Simulation summary

Silicon at the gallium position (Si_Ga) in monoclinic gallium oxide (tetrahedral Ga site, charge +1, no free-carrier scattering, 1e20 defects/cm³) was studied in r2SCAN + T-matrix and Boltzmann transport (remark: this method missed its lab check on dopants that give free carriers; the defect's scattering is probably a little low), where its mode-averaged phonon-defect scattering rate at 1.5 THz with only the interatomic force constants (IFCs) perturbed equals 1.3 ns⁻¹, its mode-averaged phonon-defect scattering rate at 2 THz with only the interatomic force constants (IFCs) perturbed equals 11 ns⁻¹, its mode-averaged phonon-defect scattering rate at 3 THz with only the interatomic force constants (IFCs) perturbed equals 48 ns⁻¹, its mode-averaged phonon-defect scattering rate at 4 THz with only the interatomic force constants (IFCs) perturbed equals 54 ns⁻¹ and its mode-averaged phonon-defect scattering rate at 6 THz with only the interatomic force constants (IFCs) perturbed equals 47 ns⁻¹.
Within r2SCAN, a Ga atom (with a share of the trapped electrons; neighbours O at 1.89, 1.93 and 1.98 Å; nearest metal Ga at 2.59 Å; 1.46 Å from the defect) at an O vacancy (charge 0; the missing O was bonded to 1 In and 2 Ga; nearest metals Ga at 1.5 Å, Ga at 1.5 Å, In at 2.3 Å, Ga at 2.7 Å and Ga at 3.5 Å) in amorphous In-Ga-Zn oxide (In:Ga:Zn = 2:3:1) (remark: a learned potential made the glass) is found to have a s-electron gain inside the atomic sphere vs. the same atom with no defect of 0.11.
Within r2SCAN-D4//ωB97X-D3(BJ), the gas-phase dissociation AlMe2(SH) → AlMe(SH) + CH3 (remark: not checked against measurements) is found to have a bond dissociation energy (BDE) at 0 K of 3.23 eV.
The (10-10) facet of niobium disilicide (NbSi2) (space group #181) (outer planes as cut: Si2/Si/Nb2/Si at depths of 0.0/0.7/1.4/2.2 Å) was studied in optB88-vdW//rev-vdW-DF2 (remark: not checked against measurements), where its work function equals 4.58 eV. Experimentally, NbSi2 (P6222) has a work function of 4.2 eV.
chlorine transfer from CH3Cl* to the Sc/Si-terminated ScSi(010) surface (c < a < b axis convention) to give CH3* and Cl* was studied in harmonic transition-state theory on optB88-vdW//rev-vdW-DF2 (remark: the same calculation in rev-vdW-DF2 missed its lab check on barriers; the program warned about an electronic state), where its log10 of the forward rate coefficient in s⁻¹ at 200 °C equals 11.9, its log10 of the forward rate coefficient in s⁻¹ at 300 °C equals 12.0, its log10 of the forward rate coefficient in s⁻¹ at 400 °C equals 12.0 and its base-10 logarithm of the per-site reverse rate constant in s⁻¹ at 300 °C and unit coverages equals -12.4.
Within rev-vdW-DF2, tungsten diselenide (WSe2) (space group #194) (2H polytype) is found to have a unit-cell edge length a of 3.302 Å and a lattice parameter c of 13.099 Å.
Within RPBE-D3//r2SCAN+rVV10, NH on hydroxylated anatase TiO2(001) with 4.7 terminal OH per nm² (coverage 0.78 per nm², reacted: NH2 (with H from the surface, on O)) (remark: not checked against measurements; the real surface's reconstruction is left out; other products may be lower) is found to have an adsorption energy with surface reaction, referenced to the gas-phase molecule (exothermic negative) of -2.13 eV.
Cobalt at the germanium position (Co_Ge) in rutile germanium dioxide (in its lowest form at each charge) was studied in DD-r2SCAN (remark: the supercell may bias an open shell's anisotropy; not checked against measurements), where its algebraically smallest eigenvalue of Pij, the elastic dipole tensor, in the 0 charge state (positive if the crystal expands) equals -4.3 eV, its second-largest principal component of the elastic dipole tensor for charge state 0 (positive if the defect expands the lattice) equals -2.7 eV and its maximum eigenvalue of the elastic dipole tensor Pij for q = 0 (positive = expansive) equals -2.0 eV.
wurtzite ZnO with Ca on 8.33% of the cation sites ((0001) film at -1% biaxial strain, one quasi-random Zn44Ca4O48 cell) was studied in r2SCAN+rVV10 (remark: not checked against measurements), where its cell parameter a equals 3.238 Å and its lattice constant c equals 5.270 Å.
A Si dangling bond (backed by three Si, a model of the Pb1 centre) with added NH2 near the interface of Si4O5N2 on (001) silicon (1.1 Å into the Si from interface 2) was studied in r2SCAN (remark: one site in one model; the site was built around H, so may be tight; a lower structure may be missing; not checked against measurements), where its passivation reaction energy (negative if exothermic) exchanging atoms with N2 molecules and H2 molecules (Fermi level at mid-gap of Si) equals -1.46 eV and its energy change on passivation by NH3, giving off 1/2 H2, with the Fermi level at the centre of the silicon band gap (negative if energy is released) equals -0.47 eV.
the aqueous conversion of [Ru(C5H8NO2)(H2O)4]²⁺ (octahedral, doublet, ligand bound by 1 amine N and 1 carboxyl O) to [Ru(C5H9NO2)(OH)(H2O)4]²⁺ (octahedral, doublet, ligand bound by 1 carboxyl O, protonated at amine N) (balanced by liquid water; ligand, in any protonation state: L-prolinate) was studied in ωB97M-V/SMD//B3LYP-D4 with 12 explicit outer waters and a learned potential's vibrations (remark: not checked against measurements; unsure by about 10 kJ/mol), where its standard ΔG at 25 °C equals 28.0 kJ/mol.
Al-doped polar orthorhombic ZrO2 (Pca2₁) with Al on 12.5% of cation sites and charge-compensating vacancies on 3.12% of O sites (stress-free, one quasi-random Zr28Al4O62 cell, uniform polarization reversal with oxygen crossing the cation planes, through Pbcm) was studied in LDA (remark: not checked against measurements; the polar phase is strongly distorted), where its ferroelectric switching barrier equals 148.2 meV per formula unit, its E_reversed − E_initial (dopants fixed in place) equals 25.7 meV per formula unit and its switched charge density along c divided by two (Ps) equals 79.2 μC/cm².